DFT results

We ran r²SCAN on rhombohedral Sc2(CN2)3 (R-3c) and found that its energy offset between the first and second valence bands is 0.00 eV.

We ran r²SCAN on Ba2Pd6GaAl (R-3m) and found that its principal EFG component Vzz at the Ba site is -3.07 ×10²¹ V/m², its EFG asymmetry parameter η at the Ba site is 0.00, its absolute value of eQV_zz/h at the barium nucleus is 17.5 MHz, its highest Ba NQR frequency is 8.77 MHz, its principal EFG component Vzz at the Ga site is -12.8 ×10²¹ V/m² and its EFG asymmetry parameter η at the Ga site is 0.00.